DFT results

With DFT (r2SCAN), we obtain for diffusion of interstitial F in orthorhombic Si1 Ti1 in Pnma, no. 62 (highest saddle point on the [010] migration path, F adjacent to 1 Si and 2 Ti) a QTAIM atomic charge q(F) of -0.98 e and a fluorine atomic volume V from Bader partitioning of 9.2 Å³.

Calculations on the reaction [C4H10O3Si]H* + MoCl5 → [C4H10O3Si]MoCl4* + HCl at a full inhibitor layer of butyltrihydroxysilane (bound by Si(nBu)(OH)3 → SiC4H11O3* + ½ H2; 5.6 per nm²), less one molecule per cell, on bare TiN(100) (1.78 nm² cell, gas at 10 Pa) with transition-state theory on r²SCAN+rVV10 (remark: not checked against measurements; the adsorbed precursor is ionized, so this holds only at about one per cell; with estimated vibrations) yield an activation energy of the reaction from the adsorbed state, from the local Arrhenius slope at 400 °C of 1.09 eV, a log10 of the frequency factor for reaction of the adsorbed molecule in s⁻¹ at 400 °C of 10.8 and a log10(k/s⁻¹) from the adsorbed state at 400 °C of 2.6.